Hf2NbN3 (I4/mmm) by r2SCAN (remark: doubtful) -> density of states within about 0.4 eV of the Fermi energy 0.348 states/eV per atom
ZrRuN2 (R-3m), +3% uniaxial strain along [11-20] by SevenNet-0+D3(BJ) (machine-learned potential) -> energy relative to the unstrained structure 1.562 meV atom⁻¹, uniaxial stress (tension positive) 1.944 GPa